Computed values

According to SevenNet-0 (machine-learned potential), KLi2AcBi2 [P-3m1] has a G_VRH of 11.49 GPa, a Young's modulus E in the Hill approximation of 29.52 GPa, a c11 of 46.55 GPa, a c12 of 18.69 GPa, a c13 of 13.90 GPa and a c33 of 27.97 GPa.